DFT results

According to r²SCAN ΔSCF, N on As's site next to interstitial H in zinc-blende GaAs [F-43m] (charge +1, atom: As with 4 Ga at 2.38 to 2.49 Å, 3.6 Å from the defect) (remark: such values missed their lab check; one k-point can split like atoms by about 0.3 eV) has an As 3d core-level shift (CLS) referenced to the ideal bulk crystal of 0.40 eV, an initial-state contribution to the As 3d core-level shift relative to the perfect crystal of 0.41 eV and a core-hole screening component of the arsenic 3d XPS chemical shift vs. the defect-free crystal of -0.01 eV.